Relaxed structures from a DFT study of the etch step (*Ge)(*GeH)2GeH + NH3(g) → (*GeH)2GeH(NH2) + *GeH (NH3 breaking the Ge-Ge back bond) on Ge(110), with one H on each top Ge atom

They can include metastable forms, forms that only their symmetry keeps from distorting, and reference structures, such as a clean host or a free molecule. Many lattices were held, and may come from another functional. Learned potentials proposed many of the starting structures, and made any amorphous part.

A slab (60 Ge, 27 H and 1 N atoms), relaxed in r2SCAN+rVV10 with the first 24 atoms held:
88
Lattice="11.9997 0 0 0 11.3135 0 0 0 25" pbc="T T F"
H 2 0.518 6
H 6 0.518 6
H 10 0.518 6
H 0 3.724 6
H 4 3.724 6
H 8 3.724 6
H 2 6.175 6
H 6 6.175 6
H 10 6.175 6
H 0 9.381 6
H 4 9.381 6
H 8 9.381 6
Ge 2 1.414 7.253
Ge 6 1.414 7.253
Ge 10 1.414 7.253
Ge 0 2.828 7.253
Ge 4 2.828 7.253
Ge 8 2.828 7.253
Ge 2 7.071 7.253
Ge 6 7.071 7.253
Ge 10 7.071 7.253
Ge 0 8.485 7.253
Ge 4 8.485 7.253
Ge 8 8.485 7.253
Ge 2 0.001 9.238
Ge 5.999 0.001 9.238
Ge 9.999 0.001 9.238
Ge 0 4.243 9.239
Ge 4 4.243 9.24
Ge 8 4.243 9.239
Ge 1.999 5.656 9.238
Ge 6 5.656 9.238
Ge 10 5.656 9.238
Ge 0 9.9 9.24
Ge 4 9.899 9.238
Ge 7.999 9.899 9.238
Ge 1.999 1.416 11.236
Ge 5.999 1.416 11.233
Ge 9.999 1.416 11.235
Ge -0.001 2.834 11.239
Ge 4 2.835 11.242
Ge 7.998 2.835 11.241
Ge 1.998 7.067 11.236
Ge 5.999 7.066 11.238
Ge 10.001 7.067 11.235
Ge 0 8.487 11.238
Ge 3.999 8.484 11.235
Ge 7.999 8.483 11.235
Ge 2.001 0.002 13.231
Ge 5.999 0.005 13.224
Ge 9.997 0.003 13.231
Ge 3.998 4.242 13.247
Ge 8 4.242 13.244
Ge 11.998 4.24 13.244
Ge 1.998 5.657 13.236
Ge 5.999 5.66 13.243
Ge 10 5.658 13.236
Ge -0.001 9.905 13.232
Ge 4.001 9.903 13.226
Ge 7.997 9.903 13.225
Ge 2.003 1.422 15.214
Ge 6 1.408 15.215
Ge 9.996 1.423 15.214
Ge 0 2.806 15.221
Ge 4.008 2.803 15.218
Ge 7.992 2.805 15.215
Ge 1.999 7.094 15.207
Ge 5.997 7.106 15.215
Ge 9.995 7.094 15.207
Ge 3.993 8.487 15.209
Ge 8.001 8.487 15.208
Ge 11.997 8.478 15.21
H 6.002 0.481 16.446
H 2.004 0.51 16.467
H 9.995 0.511 16.467
H -0.001 3.709 16.48
H 4.007 3.706 16.477
H 7.993 3.712 16.473
H 1.998 6.191 16.467
H 5.998 6.206 16.48
H 9.997 6.19 16.466
H 3.982 9.397 16.46
H 8.014 9.398 16.458
H 11.998 9.38 16.471
H 6.004 8.878 18.38
N 6.002 9.89 18.449
H 5.199 10.141 19.017
H 6.828 10.146 18.979

A slab (60 Ge, 27 H and 1 N atoms), relaxed in r2SCAN+rVV10 with the first 24 atoms held:
88
Lattice="11.9997 0 0 0 11.3135 0 0 0 25" pbc="T T F"
H 2 0.518 6
H 6 0.518 6
H 10 0.518 6
H 0 3.724 6
H 4 3.724 6
H 8 3.724 6
H 2 6.175 6
H 6 6.175 6
H 10 6.175 6
H 0 9.381 6
H 4 9.381 6
H 8 9.381 6
Ge 2 1.414 7.253
Ge 6 1.414 7.253
Ge 10 1.414 7.253
Ge 0 2.828 7.253
Ge 4 2.828 7.253
Ge 8 2.828 7.253
Ge 2 7.071 7.253
Ge 6 7.071 7.253
Ge 10 7.071 7.253
Ge 0 8.485 7.253
Ge 4 8.485 7.253
Ge 8 8.485 7.253
Ge 2 0 9.238
Ge 6 -0.001 9.238
Ge 9.998 0 9.238
Ge -0.001 4.243 9.239
Ge 3.999 4.241 9.241
Ge 7.998 4.242 9.24
Ge 2 5.656 9.238
Ge 5.999 5.656 9.239
Ge 9.998 5.656 9.238
Ge -0.001 9.899 9.241
Ge 4 9.898 9.239
Ge 7.999 9.898 9.239
Ge 1.999 1.412 11.236
Ge 5.999 1.41 11.236
Ge 9.998 1.413 11.236
Ge -0.001 2.829 11.236
Ge 4 2.831 11.242
Ge 7.997 2.831 11.242
Ge 1.999 7.066 11.236
Ge 5.999 7.065 11.241
Ge 9.998 7.066 11.237
Ge -0.001 8.484 11.239
Ge 3.999 8.484 11.238
Ge 7.998 8.484 11.238
Ge 5.997 0 13.233
Ge 9.997 -0.001 13.233
Ge 4 4.241 13.244
Ge 7.996 4.24 13.245
Ge 11.998 4.237 13.236
Ge 1.998 5.652 13.233
Ge 5.998 5.662 13.248
Ge 9.998 5.652 13.233
Ge 3.998 9.9 13.232
Ge 7.997 9.9 13.232
Ge 11.997 9.897 13.237
Ge 1.998 11.312 13.232
Ge 2 1.422 15.212
Ge 5.997 1.407 15.219
Ge 9.996 1.422 15.214
Ge 4.005 2.802 15.215
Ge 7.99 2.801 15.217
Ge 11.998 2.808 15.213
Ge 1.999 7.081 15.207
Ge 5.997 7.108 15.22
Ge 9.995 7.082 15.207
Ge 3.987 8.482 15.215
Ge 8.007 8.482 15.215
Ge 11.997 8.465 15.213
H 1.998 0.513 16.468
H 5.996 0.49 16.457
H 9.999 0.513 16.469
H 4.003 3.7 16.479
H 7.991 3.701 16.48
H 11.998 3.713 16.472
H 2.002 6.177 16.466
H 5.997 6.204 16.483
H 9.993 6.177 16.466
H 3.965 9.39 16.466
H 8.029 9.39 16.466
H 11.998 9.366 16.475
H 5.993 8.789 18.383
N 5.996 9.802 18.433
H 5.186 10.068 18.985
H 6.815 10.064 18.971

A slab (60 Ge, 27 H and 1 N atoms), relaxed in r2SCAN+rVV10 with the first 24 atoms held:
88
Lattice="11.9997 0 0 0 11.3135 0 0 0 25" pbc="T T F"
H 2 0.518 6
H 6 0.518 6
H 10 0.518 6
H 0 3.724 6
H 4 3.724 6
H 8 3.724 6
H 2 6.175 6
H 6 6.175 6
H 10 6.175 6
H 0 9.381 6
H 4 9.381 6
H 8 9.381 6
Ge 2 1.414 7.253
Ge 6 1.414 7.253
Ge 10 1.414 7.253
Ge 0 2.828 7.253
Ge 4 2.828 7.253
Ge 8 2.828 7.253
Ge 2 7.071 7.253
Ge 6 7.071 7.253
Ge 10 7.071 7.253
Ge 0 8.485 7.253
Ge 4 8.485 7.253
Ge 8 8.485 7.253
Ge 2.005 0.001 9.238
Ge 6.001 0.006 9.245
Ge 9.996 0.001 9.238
Ge 0 4.244 9.239
Ge 4 4.24 9.242
Ge 8 4.24 9.243
Ge 6 5.649 9.231
Ge 2 5.658 9.241
Ge 10 5.658 9.241
Ge 0.001 9.906 9.238
Ge 4.006 9.898 9.237
Ge 7.995 9.898 9.236
Ge 2.007 1.418 11.235
Ge 9.995 1.419 11.235
Ge 0.001 2.828 11.237
Ge 4.026 2.806 11.226
Ge 7.976 2.807 11.227
Ge 1.999 7.077 11.236
Ge 5.999 7.071 11.216
Ge 10 7.077 11.236
Ge -0.001 8.496 11.238
Ge 4.003 8.49 11.236
Ge 7.995 8.489 11.235
Ge 6.001 1.354 11.288
Ge 0 4.233 13.244
Ge 4.01 4.252 13.201
Ge 7.991 4.252 13.203
Ge 1.999 5.661 13.234
Ge 6 5.675 13.223
Ge 10.001 5.66 13.235
Ge 0 9.924 13.229
Ge 7.891 9.949 13.19
Ge 4.11 9.95 13.19
Ge 2.048 11.281 13.206
Ge 9.953 11.282 13.206
Ge 6.001 0.208 13.456
Ge 2.025 1.381 15.195
Ge 9.975 1.382 15.196
Ge 0 2.766 15.209
Ge 2 7.111 15.203
Ge 6 7.098 15.204
Ge 9.999 7.111 15.204
Ge 0 8.495 15.197
Ge 4.004 8.494 15.153
Ge 7.996 8.494 15.153
Ge 3.83 3.036 15.311
Ge 8.169 3.035 15.313
H 5.993 0.086 15.764
Ge 5.999 2.493 16.312
H 3.34 4.09 16.347
H 8.657 4.089 16.349
H 4.017 9.388 16.436
H 7.981 9.388 16.436
H 2.057 0.504 16.478
H 9.943 0.504 16.479
H 0 3.644 16.488
H 2.003 6.24 16.484
H 6 6.178 16.459
H 9.997 6.24 16.485
H 0 9.388 16.466
N 5.999 0.514 16.716
H 5.172 0.202 17.222
H 6.833 0.2 17.21
H 5.999 2.923 17.801

A slab (60 Ge, 27 H and 1 N atoms), relaxed in r2SCAN+rVV10 with the first 24 atoms held:
88
Lattice="11.9997 0 0 0 11.3135 0 0 0 25" pbc="T T F"
H 2 0.518 6
H 6 0.518 6
H 10 0.518 6
H 0 3.724 6
H 4 3.724 6
H 8 3.724 6
H 2 6.175 6
H 6 6.175 6
H 10 6.175 6
H 0 9.381 6
H 4 9.381 6
H 8 9.381 6
Ge 2 1.414 7.253
Ge 6 1.414 7.253
Ge 10 1.414 7.253
Ge 0 2.828 7.253
Ge 4 2.828 7.253
Ge 8 2.828 7.253
Ge 2 7.071 7.253
Ge 6 7.071 7.253
Ge 10 7.071 7.253
Ge 0 8.485 7.253
Ge 4 8.485 7.253
Ge 8 8.485 7.253
Ge 2.001 0 9.24
Ge 10 0 9.24
Ge 0 4.241 9.239
Ge 3.997 4.247 9.244
Ge 8.003 4.247 9.244
Ge 1.995 5.659 9.24
Ge 6 5.657 9.238
Ge 10.004 5.659 9.24
Ge 0 9.899 9.243
Ge 3.997 9.894 9.24
Ge 8.004 9.894 9.24
Ge 6.001 11.302 9.214
Ge 2.003 1.416 11.237
Ge 6 1.406 11.184
Ge 9.997 1.416 11.238
Ge 0 2.831 11.242
Ge 4.006 2.826 11.241
Ge 7.994 2.826 11.24
Ge 1.995 7.064 11.244
Ge 6 7.071 11.233
Ge 10.005 7.064 11.244
Ge 3.996 8.482 11.241
Ge 8.005 8.482 11.242
Ge 0 8.495 11.251
Ge 6 11.287 13.135
Ge 2.019 0.012 13.24
Ge 9.98 0.012 13.243
Ge 4.016 4.231 13.249
Ge 7.984 4.232 13.248
Ge 2.005 5.644 13.241
Ge 9.995 5.644 13.241
Ge 6 5.664 13.231
Ge 0 9.927 13.246
Ge 4.003 9.895 13.235
Ge 7.997 9.894 13.237
Ge 0 4.226 13.255
H 6 0.938 14.324
Ge 2.041 1.421 15.234
Ge 9.957 1.423 15.235
Ge 0 2.775 15.226
Ge 1.995 7.093 15.208
Ge 5.999 7.084 15.215
Ge 10.004 7.092 15.208
Ge 0 8.484 15.205
Ge 4 8.472 15.216
Ge 7.999 8.471 15.218
Ge 3.899 3.014 15.372
Ge 8.098 3.015 15.37
H 3.356 4.108 16.334
H 8.64 4.109 16.333
H 2.03 0.497 16.48
H 9.966 0.501 16.482
Ge 5.999 2.372 16.464
H 0.001 3.685 16.481
H 1.976 6.216 16.483
H 5.998 6.163 16.465
H 10.025 6.215 16.484
H 0 9.373 16.475
H 3.99 9.373 16.476
H 8.009 9.373 16.477
N 5.998 0.539 16.808
H 5.181 0.262 17.346
H 6.817 0.26 17.34
H 6.004 3.177 17.792

A slab (60 Ge, 27 H and 1 N atoms), relaxed in r2SCAN+rVV10 with the first 24 atoms held:
88
Lattice="11.9997 0 0 0 11.3135 0 0 0 25" pbc="T T F"
H 2 0.518 6
H 6 0.518 6
H 10 0.518 6
H 0 3.724 6
H 4 3.724 6
H 8 3.724 6
H 2 6.175 6
H 6 6.175 6
H 10 6.175 6
H 0 9.381 6
H 4 9.381 6
H 8 9.381 6
Ge 2 1.414 7.253
Ge 6 1.414 7.253
Ge 10 1.414 7.253
Ge 0 2.828 7.253
Ge 4 2.828 7.253
Ge 8 2.828 7.253
Ge 2 7.071 7.253
Ge 6 7.071 7.253
Ge 10 7.071 7.253
Ge 0 8.485 7.253
Ge 4 8.485 7.253
Ge 8 8.485 7.253
Ge 2 0.001 9.238
Ge 5.999 -0.001 9.238
Ge 9.998 0.001 9.238
Ge 3.999 4.243 9.239
Ge 7.996 4.242 9.24
Ge 11.997 4.242 9.239
Ge 1.998 5.655 9.237
Ge 5.998 5.657 9.24
Ge 9.997 5.655 9.238
Ge -0.001 9.901 9.24
Ge 3.999 9.898 9.238
Ge 7.999 9.899 9.238
Ge 2.001 1.415 11.236
Ge 5.999 1.412 11.235
Ge 9.997 1.416 11.235
Ge 4.002 2.835 11.241
Ge 7.994 2.836 11.243
Ge 11.998 2.83 11.237
Ge 1.998 7.066 11.234
Ge 5.998 7.066 11.24
Ge 9.998 7.065 11.236
Ge 3.998 8.482 11.232
Ge 7.997 8.483 11.232
Ge 11.997 8.485 11.236
Ge -0.001 4.24 13.236
Ge 4.01 4.252 13.241
Ge 7.986 4.253 13.242
Ge 2 5.654 13.234
Ge 9.998 5.652 13.234
Ge 0 9.896 13.234
Ge 3.997 9.889 13.231
Ge 7.999 9.892 13.229
Ge 2.001 11.31 13.229
Ge 5.997 11.304 13.224
Ge 9.998 11.31 13.228
Ge 5.999 5.693 13.268
Ge 1.998 1.422 15.209
Ge 5.996 1.42 15.193
Ge 9.994 1.423 15.207
Ge 3.998 2.809 15.21
Ge 7.994 2.809 15.211
Ge 11.996 2.808 15.212
Ge 2 7.08 15.211
Ge 10.002 7.08 15.21
Ge 0.002 8.466 15.211
Ge 3.989 8.481 15.223
Ge 8.015 8.483 15.22
Ge 6.002 7.116 15.273
H 3.912 9.426 16.447
H 8.09 9.428 16.444
H 2.001 0.518 16.469
H 5.997 0.516 16.45
H 9.994 0.519 16.467
H 4.009 3.699 16.478
H 7.985 3.699 16.48
H 11.997 3.709 16.473
H 1.999 6.174 16.469
H 6 6.173 16.495
H 10.003 6.176 16.47
H 0.002 9.371 16.47
H 5.944 9.739 17.826
N 6.016 8.836 18.285
H 5.233 8.776 18.928
H 6.857 8.869 18.853

A slab (60 Ge, 27 H and 1 N atoms), relaxed in r2SCAN+rVV10 with the first 24 atoms held:
88
Lattice="11.9997 0 0 0 11.3135 0 0 0 25" pbc="T T F"
H 2 0.518 6
H 6 0.518 6
H 10 0.518 6
H 0 3.724 6
H 4 3.724 6
H 8 3.724 6
H 2 6.175 6
H 6 6.175 6
H 10 6.175 6
H 0 9.381 6
H 4 9.381 6
H 8 9.381 6
Ge 2 1.414 7.253
Ge 6 1.414 7.253
Ge 10 1.414 7.253
Ge 0 2.828 7.253
Ge 4 2.828 7.253
Ge 8 2.828 7.253
Ge 2 7.071 7.253
Ge 6 7.071 7.253
Ge 10 7.071 7.253
Ge 0 8.485 7.253
Ge 4 8.485 7.253
Ge 8 8.485 7.253
Ge 2 0 9.237
Ge 5.999 -0.001 9.237
Ge 9.999 0.001 9.238
Ge -0.001 4.242 9.238
Ge 3.998 4.242 9.24
Ge 7.997 4.241 9.239
Ge 1.999 5.657 9.238
Ge 5.998 5.657 9.239
Ge 9.998 5.655 9.237
Ge -0.001 9.9 9.239
Ge 3.999 9.898 9.239
Ge 8 9.9 9.24
Ge 2.002 1.412 11.235
Ge 6 1.411 11.235
Ge 10 1.415 11.234
Ge 0.002 2.831 11.237
Ge 4.001 2.832 11.241
Ge 7.998 2.831 11.238
Ge 2.001 7.069 11.236
Ge 5.998 7.069 11.238
Ge 10 7.068 11.234
Ge -0.001 8.486 11.237
Ge 3.999 8.489 11.241
Ge 8 8.487 11.238
Ge 10.001 0 13.231
Ge 0.003 4.245 13.236
Ge 4.002 4.244 13.241
Ge 8 4.246 13.234
Ge 2.002 5.661 13.239
Ge 6 5.662 13.241
Ge 10.002 5.658 13.233
Ge 0 9.897 13.236
Ge 4.003 9.893 13.244
Ge 8 9.899 13.237
Ge 2.003 11.309 13.229
Ge 5.998 11.31 13.228
Ge 1.998 1.42 15.209
Ge 6.007 1.422 15.2
Ge 10.003 1.429 15.21
Ge 0.004 2.815 15.213
Ge 4.003 2.804 15.213
Ge 8.002 2.813 15.208
Ge 2.008 7.092 15.215
Ge 5.991 7.093 15.218
Ge 9.999 7.085 15.212
Ge 0.002 8.47 15.215
Ge 4 8.49 15.241
Ge 7.998 8.471 15.217
H 6.02 0.516 16.449
H 1.987 0.511 16.463
H 10.002 0.524 16.469
H 0.007 3.715 16.474
H 4.007 3.7 16.48
H 7.995 3.714 16.47
H 2 6.179 16.468
H 6.001 6.181 16.473
H 10.002 6.177 16.468
H 4.001 9.401 16.491
H 8.005 9.377 16.475
H 11.997 9.379 16.47
H 3.931 0.788 18.128
N 4.096 11.176 18.511
H 5 11.209 18.97
H 3.402 11.036 19.238

A slab (60 Ge, 27 H and 1 N atoms), relaxed in r2SCAN+rVV10 with the first 24 atoms held:
88
Lattice="11.9997 0 0 0 11.3135 0 0 0 25" pbc="T T F"
H 2 0.518 6
H 6 0.518 6
H 10 0.518 6
H 0 3.724 6
H 4 3.724 6
H 8 3.724 6
H 2 6.175 6
H 6 6.175 6
H 10 6.175 6
H 0 9.381 6
H 4 9.381 6
H 8 9.381 6
Ge 2 1.414 7.253
Ge 6 1.414 7.253
Ge 10 1.414 7.253
Ge 0 2.828 7.253
Ge 4 2.828 7.253
Ge 8 2.828 7.253
Ge 2 7.071 7.253
Ge 6 7.071 7.253
Ge 10 7.071 7.253
Ge 0 8.485 7.253
Ge 4 8.485 7.253
Ge 8 8.485 7.253
Ge 1.998 0.002 9.24
Ge 10.001 0.003 9.24
Ge 0 4.24 9.241
Ge 3.998 4.246 9.243
Ge 8.002 4.245 9.243
Ge 1.995 5.659 9.239
Ge 6 5.656 9.236
Ge 10.004 5.659 9.239
Ge -0.001 9.9 9.241
Ge 3.994 9.897 9.238
Ge 8.005 9.897 9.239
Ge 5.999 11.304 9.22
Ge 2.001 1.416 11.239
Ge 6.001 1.417 11.193
Ge 10 1.415 11.239
Ge 0 2.835 11.246
Ge 4.001 2.83 11.243
Ge 8 2.829 11.243
Ge 1.989 7.066 11.242
Ge 6.001 7.07 11.229
Ge 10.008 7.064 11.243
Ge -0.001 8.5 11.249
Ge 3.994 8.477 11.232
Ge 8.006 8.479 11.233
Ge 6.003 11.263 13.127
Ge 2.017 0.017 13.247
Ge 9.983 0.018 13.247
Ge 4.013 4.237 13.247
Ge 2.002 5.649 13.239
Ge 9.994 5.645 13.24
Ge 6 5.661 13.223
Ge 0 9.929 13.246
Ge 3.993 9.886 13.228
Ge 8.01 9.883 13.232
Ge -0.001 4.23 13.259
Ge 7.984 4.231 13.251
H 6.002 0.899 14.345
Ge 2.049 1.435 15.236
Ge 9.96 1.424 15.243
Ge 0.001 2.777 15.229
Ge 1.987 7.093 15.211
Ge 6.004 7.076 15.208
Ge 10.005 7.091 15.21
Ge 4.001 8.46 15.211
Ge 8 8.469 15.222
Ge 11.995 8.489 15.208
Ge 3.916 3.017 15.366
Ge 8.099 3.009 15.369
H 3.372 4.106 16.335
H 8.636 4.106 16.333
H 5.821 11.193 16.271
H 2.038 0.508 16.478
H 9.975 0.498 16.483
Ge 6.012 2.314 16.466
H 0.003 3.69 16.481
H 1.973 6.213 16.484
H 5.997 6.155 16.457
H 10.028 6.212 16.483
H 4.01 9.378 16.463
H 7.988 9.385 16.469
H 11.997 9.377 16.477
N 6.13 0.537 16.978
H 5.604 0.353 17.826
H 6.003 3.048 17.823

A slab (60 Ge, 27 H and 1 N atoms), relaxed in r2SCAN+rVV10 with the first 24 atoms held:
88
Lattice="11.9997 0 0 0 11.3135 0 0 0 25" pbc="T T F"
H 2 0.518 6
H 6 0.518 6
H 10 0.518 6
H 0 3.724 6
H 4 3.724 6
H 8 3.724 6
H 2 6.175 6
H 6 6.175 6
H 10 6.175 6
H 0 9.381 6
H 4 9.381 6
H 8 9.381 6
Ge 2 1.414 7.253
Ge 6 1.414 7.253
Ge 10 1.414 7.253
Ge 0 2.828 7.253
Ge 4 2.828 7.253
Ge 8 2.828 7.253
Ge 2 7.071 7.253
Ge 6 7.071 7.253
Ge 10 7.071 7.253
Ge 0 8.485 7.253
Ge 4 8.485 7.253
Ge 8 8.485 7.253
Ge 1.999 0.002 9.24
Ge 10 0.003 9.24
Ge 3.997 4.246 9.243
Ge 8 4.245 9.243
Ge 11.998 4.241 9.24
Ge 1.995 5.66 9.239
Ge 5.999 5.657 9.237
Ge 10.002 5.658 9.239
Ge -0.001 9.901 9.24
Ge 3.996 9.897 9.239
Ge 8.005 9.898 9.239
Ge 6.001 11.304 9.219
Ge 2.002 1.415 11.238
Ge 6.001 1.414 11.192
Ge 10 1.416 11.24
Ge 0.001 2.834 11.243
Ge 4.002 2.829 11.242
Ge 7.999 2.829 11.243
Ge 1.988 7.068 11.241
Ge 6 7.072 11.23
Ge 10.005 7.064 11.242
Ge 3.993 8.48 11.235
Ge 8.004 8.482 11.236
Ge 11.996 8.501 11.248
Ge 6.002 11.269 13.131
Ge 2.013 0.017 13.246
Ge 9.981 0.019 13.248
Ge 4.012 4.24 13.245
Ge 2 5.649 13.237
Ge 9.993 5.642 13.236
Ge 6.001 5.665 13.227
Ge 3.993 9.891 13.232
Ge 8.008 9.886 13.238
Ge 11.995 9.929 13.246
Ge 7.982 4.229 13.251
Ge 11.997 4.229 13.254
H 6.001 0.921 14.334
Ge 2.033 1.436 15.233
Ge 9.947 1.425 15.244
Ge 11.986 2.78 15.225
Ge 1.986 7.094 15.208
Ge 6.005 7.08 15.213
Ge 10.003 7.083 15.207
Ge 4 8.462 15.212
Ge 8.003 8.469 15.228
Ge 11.991 8.485 15.205
Ge 3.895 3.024 15.365
Ge 8.076 2.999 15.366
H 3.363 4.113 16.34
H 8.603 4.094 16.338
H 5.499 11.207 16.277
Ge 5.982 2.287 16.446
H 2.026 0.51 16.477
H 9.973 0.499 16.484
H 11.995 3.694 16.477
H 1.972 6.214 16.481
H 5.993 6.158 16.461
H 10.03 6.204 16.48
H 3.997 9.373 16.47
H 8.01 9.373 16.481
H 11.992 9.371 16.476
N 6.041 0.486 16.896
H 5.705 0.332 17.842
H 6.017 2.988 17.821

A slab (60 Ge, 27 H and 1 N atoms), relaxed in r2SCAN+rVV10 with the first 24 atoms held:
88
Lattice="11.9997 0 0 0 11.3135 0 0 0 25" pbc="T T F"
H 2 0.518 6
H 6 0.518 6
H 10 0.518 6
H 0 3.724 6
H 4 3.724 6
H 8 3.724 6
H 2 6.175 6
H 6 6.175 6
H 10 6.175 6
H 0 9.381 6
H 4 9.381 6
H 8 9.381 6
Ge 2 1.414 7.253
Ge 6 1.414 7.253
Ge 10 1.414 7.253
Ge 0 2.828 7.253
Ge 4 2.828 7.253
Ge 8 2.828 7.253
Ge 2 7.071 7.253
Ge 6 7.071 7.253
Ge 10 7.071 7.253
Ge 0 8.485 7.253
Ge 4 8.485 7.253
Ge 8 8.485 7.253
Ge 2.001 0.002 9.239
Ge 10.002 0.003 9.241
Ge -0.001 4.238 9.241
Ge 3.997 4.243 9.244
Ge 8.001 4.243 9.244
Ge 1.995 5.658 9.24
Ge 5.999 5.654 9.235
Ge 10.003 5.657 9.24
Ge 0.001 9.9 9.24
Ge 3.997 9.897 9.238
Ge 8.006 9.897 9.239
Ge 6.002 11.304 9.22
Ge 2.002 1.413 11.24
Ge 6.001 1.413 11.196
Ge 10 1.415 11.239
Ge 0.001 2.833 11.247
Ge 4.002 2.826 11.244
Ge 7.999 2.829 11.245
Ge 1.991 7.061 11.245
Ge 5.999 7.066 11.23
Ge 10.011 7.063 11.243
Ge 0.001 8.5 11.249
Ge 3.994 8.475 11.232
Ge 8.006 8.474 11.232
Ge 6 11.258 13.13
Ge 2.019 0.015 13.247
Ge 9.985 0.015 13.246
Ge 7.991 4.234 13.25
Ge 2.01 5.641 13.244
Ge 10.001 5.647 13.244
Ge 6.004 5.659 13.227
Ge 0.002 9.928 13.247
Ge 3.992 9.88 13.23
Ge 8.011 9.882 13.228
Ge 0.004 4.227 13.261
Ge 4.021 4.227 13.253
H 6.004 0.898 14.347
Ge 2.045 1.419 15.244
Ge 9.958 1.429 15.237
Ge 0.005 2.773 15.231
Ge 1.998 7.088 15.213
Ge 5.999 7.077 15.21
Ge 10.016 7.092 15.215
Ge 0.008 8.487 15.208
Ge 4.001 8.47 15.222
Ge 8.003 8.46 15.213
Ge 3.908 3.003 15.371
Ge 8.092 3.012 15.369
H 3.373 4.098 16.338
H 8.64 4.103 16.336
H 6.129 11.192 16.266
H 2.031 0.495 16.485
H 9.967 0.502 16.48
Ge 5.994 2.314 16.473
H 0.002 3.686 16.484
H 1.976 6.211 16.487
H 6.002 6.158 16.46
H 10.032 6.214 16.49
H 0.009 9.377 16.476
H 4.011 9.388 16.468
H 7.995 9.38 16.464
N 5.877 0.54 16.991
H 6.454 0.346 17.803
H 6.004 3.057 17.825
